According to ωB97M-V/SMD//B3LYP-D4, the aqueous cleavage of the Ge-O bond of GeF3-OSi(OH)3 (a cluster model of a silicate of Ge) by H2O2 (keeping its O-O bond) (3 further explicit waters, etchant at 1 mol/L, associative path) (remark: this method missed its lab check; the change with temperature is unreliable; counts from a minimum that may not be reached) has a Gibbs energy barrier at 80 °C (largest rise from the reactants or any minimum reached first, even off the path) of 47.1 kJ/mol and a log10 of the Eyring rate per bond in s⁻¹ (80 °C, 1 mol/L of etchant) of 5.9.

At the ωB97M-V/SMD//B3LYP-D4 level, the cleavage of the Si–O bond by aqueous HF2⁻ in the Si(OSiH3)(OH)2-OSiH3 cluster model of SiO2 (2 added explicit waters, c(etchant) = 1 mol/L, along the associative path) (remark: this method missed its lab check; the change with temperature is unreliable) shows a Gibbs energy barrier at 80 °C (largest rise from the reactants or any minimum reached first) of 53.4 kJ/mol and a log10 of the Eyring rate per bond in s⁻¹ (80 °C, 1 mol/L of etchant) of 5.0.

According to ωB97M-V/SMD//B3LYP-D4, the aqueous cleavage of the Si-Si bond of SiH3-SiH3 (a cluster model of silicon) by OH⁻ (1 further explicit water, etchant at 1 mol/L, associative path) (remark: this method missed its lab check; the change with temperature is unreliable; with so few waters the barrier may be far off) has a Gibbs energy barrier at 80 °C (largest rise from the reactants or any minimum reached first) of 42.7 kJ/mol and a log10 of the Eyring rate per bond in s⁻¹ (80 °C, 1 mol/L of etchant) of 6.5.